Task: estimate the result of a mean-field microkinetic model on RPBE//rev-vdW-DF2 (worse than guessing on published processes) for thermal ALD of Cu from [Cu(MeNC(Me)NMe)]2 and Al(CH3)3 (precursor first) on Cu(111) (doses: 10 Pa for 2 s then 100 Pa for 10 s, with 5 s purges, Me-amd: N,N'-dimethylacetamidinate) (remark: this model missed its lab check; the precursor already loosens a ligand as it lands; the model has no sink for the precursor's carbon, so any that stays limits growth; no growth of Cu; that may be false, as this functional puts deposition too far uphill).
Answer: net Cu atom uptake per ALD cycle at 100 °C 0.00 atoms/nm² and net Cu atom uptake per ALD cycle at 200 °C 0.00 atoms/nm²